DFT results

| formula | symmetry | system | functional | result |
|---|---|---|---|---|
| ordered Hf0.5Ti0.5S2 | - | neutral hafnium-on-titanium antisite in a sheet, 36-atom cell | HSE | computed largest gap near EF 1.334 eV; computed E_gap (HOMO-LUMO) 1.334 eV |
| rhombohedral tantalum disulphide | R-3m, rhombohedral | - | GGA-PBEsol | computed band gap Eg 0.00 eV |